compound & symmetry & system & functional & remark & result \\
\hline
2H-tungsten(IV) sulfide & - & Sb incorporated on the W sublattice, μi = μi(pure element) for every species & DFT-HSE06 & a hybrid suits this metal reservoir poorly; not checked against measurements & ΔHf (EF = E_VBM + Eg/2) 5.58 eV; stable charge state q at midgap EF -1 e; defect formation energy at the valence band maximum (q = 0) 6.11 eV; defect formation energy at the valence band maximum (q = -1) 6.37 eV; defect formation energy at the valence band maximum (q = -2) 7.90 eV \\
cubic Y2O3 & Ia-3 & Ta on Y's site, on the 24d site with 6 O neighbours at a mean 2.28 Å, with the pure elements as reservoirs & r2SCAN with HSE06 band edges & not checked against measurements & ΔHf (EF = E_VBM + Eg/2) 1.10 eV; stable charge state q at midgap EF 2 e \\
4H-SiC & P63mc & Ba on Si's site, on the 2a site with 4 C neighbours at a mean 1.88 Å, with the pure elements as reservoirs & rev-vdW-DF2 with HSE06 band edges & not converged with the cell's size; not checked against measurements & ΔHf (EF = E_VBM + Eg/2) 8.77 eV; stable charge state q at midgap EF -1 e \\
orthorhombic diantimony triselenide & Pnma & H incorporated on the Se sublattice, 4c site, 3 antimony neighbours, average distance 2.87 Å, chemical potentials fixed at the pure-element values & rev-vdW-DF2 with HSE06 band edges & not checked against measurements & ΔHf (EF = E_VBM + Eg/2) 1.31 eV; stable charge state q at midgap EF 1 e \\
2H-molybdenum(IV) telluride & - & O incorporated on the Te sublattice, μi = μi(pure element) for every species & r2SCAN+rVV10 with HSE06 band edges & not checked against measurements & ΔHf (EF = E_VBM + Eg/2) -1.61 eV; stable charge state q at midgap EF 0.00 e \\
AlSb (aluminium antimonide) & - & C incorporated on the Sb sublattice, μi = μi(pure element) for every species & rev-vdW-DF2 with HSE06 band edges & not checked against measurements & ΔHf (EF = E_VBM + Eg/2) 1.16 eV; stable charge state q at midgap EF -1 e \\
zinc-blende aluminum monophosphide & - & Sn incorporated on the P sublattice, μi = μi(pure element) for every species & rev-vdW-DF2 with HSE06 band edges & not checked against measurements & ΔHf (EF = E_VBM + Eg/2) 3.32 eV; stable charge state q at midgap EF 0.00 e \\
GaP (gallium monophosphide) & - & Cr incorporated on the Ga sublattice, μi = μi(pure element) for every species & rev-vdW-DF2 with HSE06 band edges & not checked against measurements & ΔHf (EF = E_VBM + Eg/2) 1.60 eV; stable charge state q at midgap EF 0.00 e \\